First-principles data

Q: What does PBE+D3(BJ) give for ZrMoS4 in P-6m2, No. 187 (under uniaxial strain of +1.5% in the [11-20] direction)?
A: The c is 12.00 Å, the theoretical density is 4.489 g/cm^3, the average nearest-neighbor distance is 2.482 Å, the distance from zirconium to the closest atom in its first coordination shell is 2.527 Å, the maximum first-shell bond length around zirconium is 2.529 Å and the mean strain normal to the load axis is -0.389 %.

Q: What does DFT (PBEsol) give for Cs4RhAgC4 in P-3m1, No. 164 (remark: doubtful)?
A: The c is 10.51 Å and the average nearest-neighbor distance at the 2-coordinate Ag site is 2.007 Å.

Q: What does DFT-LDA give for TaNbN2 in P-6m2, No. 187 (under uniaxial strain of +1.5% in the [11-20] direction)?
A: The c is 5.691 Å, the theoretical density is 11.84 g/cm^3, the average nearest-neighbor distance is 2.200 Å, the distance from niobium to the closest atom in its first coordination shell is 2.206 Å, the maximum first-shell bond length around niobium is 2.220 Å and the mean strain normal to the load axis is -0.350 %.

Q: What does DFT (PBEsol) give for GaAl2 in I4/mmm (at 5 GPa) (remark: doubtful)?
A: The c is 11.54 Å and the distance from gallium to the closest atom in its first coordination shell is 2.787 Å.

Q: What does DFT (PBEsol) give for K2MnCoF6 in P4/mmm (+0.8% uniaxial strain along [100]) (remark: not the ground state)?
A: The c is 8.262 Å, the theoretical density is 3.689 g/cm^3, the average nearest-neighbor distance is 2.194 Å, the distance from cobalt to the closest atom in its first coordination shell is 2.031 Å, the maximum first-shell bond length around cobalt is 2.053 Å and the mean strain normal to the load axis is -0.260 %.

Task: estimate the DFT (PBEsol) result for Hf3ZrO8 in P-4m2, No. 115 (biaxially strained by +2% in the (100) plane).
Answer: c 10.51 Å, theoretical density 9.315 g/cm^3, average nearest-neighbor distance 2.059 Å, distance from hafnium to the closest atom in its first coordination shell 2.046 Å, maximum first-shell bond length around hafnium 2.080 Å and strain component in the direction normal to (100) -1.523 %

Task: estimate the DFT (r2SCAN) result for InPS4 in I-4, No. 82 (biaxially strained by +1.5% in the (100) plane).
Answer: c 9.182 Å, theoretical density 2.979 g/cm^3, average nearest-neighbor distance 2.126 Å, distance from sulfur to the closest atom in its first coordination shell 2.050 Å, maximum first-shell bond length around sulfur 2.053 Å and strain component in the direction normal to (100) -0.982 %
As measured, unstrained InPS4 (tetragonal, I-4) has c = 9 Å and a density of 3.177 g/cm³ (calculated from X-ray cell).

Task: estimate the DFT (PBEsol) result for Cs2PbSnCl6 in P4/m, No. 83 (under uniaxial strain of -1% in the [110] direction).
Answer: c 5.636 Å, theoretical density 4.002 g/cm^3, average nearest-neighbor distance 2.927 Å, distance from chlorine to the closest atom in its first coordination shell 2.752 Å, maximum first-shell bond length around chlorine 2.835 Å and mean strain normal to the load axis 0.178 %